First-principles data

Formula; System; Functional; Remark; Highest occupied energy level vs. that of the polar Pca2_1 polymorph, aligned on the anions [eV]; ΔEC relative to the polar Pca21 phase (aligned at the anions) [eV]
tetragonal (P42/nmc) HfO2 with Be on 3.12% of the cation sites and compensating vacancies on 1.56% of the O sites; stress-free, one quasi-random Hf31BeO63 cell; HSE06 on r²SCAN+rVV10 geometries; "not checked against measurements; the tetragonal cell is distorted, and is tetragonal only on average"; -0.12; 0.62
antipolar Pbca phase of Hf0.5Zr0.5O2 with Pb substituted on 6.25% of the cation sites and 3.12% of the O sites vacant for charge compensation; zero external stress, random alloy modelled by one Hf15Zr15Pb2O62 SQS; HSE06 on r²SCAN+rVV10 geometries; not checked against measurements; -0.03; 0.10
antipolar orthorhombic (Pbca) Hf0.5Zr0.5O2 with Gd on 3.12% of the cation sites and F on 1.56% of the anion sites; stress-free, one quasi-random Zr16Hf15GdO63F cell; HSE06 on r²SCAN+rVV10 geometries; "not checked against measurements; 4f levels left out"; -0.12; -0.16
tetragonal (P42/nmc) HfO2 with Gd on 6.25% of the cation sites and Nb on 6.25% of the cation sites; stress-free, one quasi-random Hf28Gd2Nb2O64 cell; HSE06 on r²SCAN+rVV10 geometries; "not checked against measurements; the tetragonal cell is distorted, and is tetragonal only on average; 4f levels left out"; -0.08; 0.18
(Gd,Ce):Hf0.5Zr0.5O2, tetragonal P42/nmc, 6.25% Gd plus 3.12% Ce cation-site substitution with compensating vacancies on 1.56% of O sites; zero external stress, random alloy modelled by one Zr15Hf14Gd2CeO63 SQS; HSE06 on r²SCAN+rVV10 geometries; "not checked against measurements; 4f levels left out"; -0.08; 0.29
Fe-doped, O-deficient tetragonal ZrO2 (P42/nmc) with Fe on 6.25% of cation sites and compensating vacancies on 1.56% of O sites; zero external stress, random alloy modelled by one Zr30Fe2O63 SQS; HSE06 on r²SCAN+rVV10 geometries; not checked against measurements; -0.05; -0.07
non-polar orthorhombic (Pbcn) HfO2 with Se on 6.25% of the anion sites; unstrained Hf32O60Se4 supercell; HSE06 on r²SCAN+rVV10 geometries; not checked against measurements; -0.81; -0.07
Sc/Ta-codoped HfO2 in the antipolar Pbca phase, 12.5 cation% Sc and 12.5 cation% Ta; zero external stress, random alloy modelled by one Hf24Sc4Ta4O64 SQS; HSE06 on r²SCAN+rVV10 geometries; not checked against measurements; -0.09; -0.13
Hf0.5Zr0.5O2 with the monoclinic P21/c structure, Be acceptors on 6.25% of the cation sublattice, O-site vacancies (3.12%) providing charge compensation; zero external stress, random alloy modelled by one Hf15Zr15Be2O62 SQS; HSE06 on r²SCAN+rVV10 geometries; not checked against measurements; 0.01; -0.22
In-doped, O-deficient tetragonal ZrO2 (P42/nmc) with In on 12.5% of cation sites and compensating vacancies on 3.12% of O sites; zero external stress, random alloy modelled by one Zr28In4O62 SQS; HSE06 on r²SCAN+rVV10 geometries; not checked against measurements; -0.05; -0.11
Ce-doped antipolar orthorhombic Pbca HfO2 with 37.5% of the cation sites occupied by Ce; zero external stress, random alloy modelled by one Hf20Ce12O64 SQS; HSE06 on r²SCAN+rVV10 geometries; "not checked against measurements; the polar phase is strongly distorted"; -0.04; -0.04
Sr-doped, O-deficient tetragonal Hf0.5Zr0.5O2 (P42/nmc) with Sr on 6.25% of cation sites and compensating vacancies on 3.12% of O sites; zero external stress, random alloy modelled by one Hf15Zr15Sr2O62 SQS; HSE06 on r²SCAN+rVV10 geometries; "not checked against measurements; the tetragonal cell is distorted, and is tetragonal only on average"; -0.04; 0.42
Hf0.5Zr0.5O2, tetragonal, S.G. P42/nmc, 6.25% of cation sites occupied by Ti; zero external stress, random alloy modelled by one Hf15Zr15Ti2O64 SQS; HSE06 on r²SCAN+rVV10 geometries; not checked against measurements; -0.15; 0.32
antipolar orthorhombic (Pbca) HfO2 with Ce on 12.5% of the cation sites, with the dopants filling adjacent cation planes in turn, normal to the polar phase's a axis; unstrained Hf28Ce4O64 supercell; HSE06 on r²SCAN+rVV10 geometries; not checked against measurements; -0.07; -0.03
tetragonal (P42/nmc) HfO2 with Al on 6.25% of the cation sites, Si on 3.12% of the cation sites and compensating vacancies on 1.56% of the O sites; stress-free, one quasi-random Hf29Al2SiO63 cell; HSE06 on r²SCAN+rVV10 geometries; "not checked against measurements; the tetragonal cell is distorted, and is tetragonal only on average"; 0.09; 0.60
(Ta, N)-codoped Pbcn Hf0.5Zr0.5O2 with 3.12% of the cations replaced by Ta and 1.56% of the anions by N; zero external stress, random alloy modelled by one Zr16Hf15TaO63N SQS; HSE06 on r²SCAN+rVV10 geometries; not checked against measurements; -0.02; 0.24
non-polar Pbcn phase of HfO2 with 12.5% of the cations replaced by Lu and 12.5% by Nb; zero external stress, random alloy modelled by one Hf24Lu4Nb4O64 SQS; HSE06 on r²SCAN+rVV10 geometries; not checked against measurements; -0.35; 0.27
antipolar orthorhombic (Pbca) ZrO2 with Gd on 6.25% of the cation sites and compensating vacancies on 1.56% of the O sites; stress-free, one quasi-random Zr30Gd2O63 cell; HSE06 on r²SCAN+rVV10 geometries; "not checked against measurements; 4f levels left out"; -0.11; -0.23
monoclinic (P21/c) HfO2 with Al on 12.5% of the cation sites and Ta on 12.5% of the cation sites; stress-free, one quasi-random Hf24Al4Ta4O64 cell; HSE06 on r²SCAN+rVV10 geometries; not checked against measurements; 0.03; -0.27
non-polar orthorhombic (Pbcn) HfO2 with Zr on 75% of the cation sites; stress-free, one quasi-random Zr24Hf8O64 cell; HSE06 on r²SCAN+rVV10 geometries; not checked against measurements; -0.40; 0.24
Hf0.5Zr0.5O2 with the monoclinic P21/c structure, Er acceptors on 6.25% of the cation sublattice, O-site vacancies (1.56%) providing charge compensation; zero external stress, random alloy modelled by one Hf15Zr15Er2O63 SQS; HSE06 on r²SCAN+rVV10 geometries; "not checked against measurements; 4f levels left out"; 0.04; 0.37
(La, F)-codoped Pbcn HfO2 with 12.5% of the cations replaced by La and 6.25% of the anions by F; zero external stress, random alloy modelled by one Hf28La4O60F4 SQS; HSE06 on r²SCAN+rVV10 geometries; not checked against measurements; -0.26; 0.26
P21/c ZrO2 with 12.5% La on the cation sublattice, 3.12% compensating vacancies on the O sublattice and sequential dopant filling of adjacent (010) cation planes (indexed in the polar cell); unstrained Zr28La4O62 supercell; HSE06 on r²SCAN+rVV10 geometries; not checked against measurements; -0.08; -0.22
antipolar orthorhombic (Pbca) HfO2 with Al on 12.5% of the cation sites, Ti on 6.25% of the cation sites and compensating vacancies on 3.12% of the O sites; stress-free, one quasi-random Hf26Al4Ti2O62 cell; HSE06 on r²SCAN+rVV10 geometries; "not checked against measurements; the polar phase is strongly distorted"; -0.02; -0.11
Ba-doped, O-deficient tetragonal HfO2 (P42/nmc) with Ba on 6.25% of cation sites and compensating vacancies on 3.12% of O sites; zero external stress, random alloy modelled by one Hf30Ba2O62 SQS; HSE06 on r²SCAN+rVV10 geometries; "not checked against measurements; the tetragonal cell is distorted, and is tetragonal only on average"; -0.10; 0.35
Hf0.5Zr0.5O2 with the monoclinic P21/c structure, Ca acceptors on 6.25% of the cation sublattice, O-site vacancies (3.12%) providing charge compensation; zero external stress, random alloy modelled by one Hf15Zr15Ca2O62 SQS; HSE06 on r²SCAN+rVV10 geometries; not checked against measurements; 0.00; 0.21
non-polar orthorhombic (Pbcn) HfO2 with Al on 12.5% of the cation sites and compensating vacancies on 3.12% of the O sites, with the dopants clustered on neighbouring sites; unstrained Hf28Al4O62 supercell; HSE06 on r²SCAN+rVV10 geometries; not checked against measurements; -0.13; 0.04
antipolar orthorhombic (Pbca) HfO2 with Sn on 3.12% of the cation sites and uncompensated vacancies on 3.12% of the O sites; stress-free, one quasi-random Hf31SnO62 cell; HSE06 on r²SCAN+rVV10 geometries; not checked against measurements; 0.05; -0.01
antipolar Pbca Hf0.5Zr0.5O2 co-doped with 3.12% Al and 3.12% Ga on the cation sublattice and charge-compensated by 1.56% vacancies on the O sublattice; zero external stress, random alloy modelled by one Hf15Zr15AlGaO63 SQS; HSE06 on r²SCAN+rVV10 geometries; not checked against measurements; 0.02; 0.17
antipolar Pbca ZrO2 co-doped with 12.5% Gd and 6.25% Ge on the cation sublattice and charge-compensated by 3.12% vacancies on the O sublattice; zero external stress, random alloy modelled by one Zr26Gd4Ge2O62 SQS; HSE06 on r²SCAN+rVV10 geometries; "not checked against measurements; the polar phase is strongly distorted; 4f levels left out"; -0.05; -0.22
antipolar orthorhombic (Pbca) ZrO2 with Y on 12.5% of the cation sites and compensating vacancies on 3.12% of the O sites, with the dopants filling adjacent cation planes in turn, normal to the polar phase's c axis; stress-free, Zr28Y4O62 cell; HSE06 on r²SCAN+rVV10 geometries; "not checked against measurements; the polar phase is strongly distorted"; -0.08; -0.06
Hf0.5Zr0.5O2 with the monoclinic P21/c structure, Sr acceptors on 9.38% of the cation sublattice, O-site vacancies (4.69%) providing charge compensation; zero external stress, random alloy modelled by one Zr15Hf14Sr3O61 SQS; HSE06 on r²SCAN+rVV10 geometries; not checked against measurements; -0.04; -0.17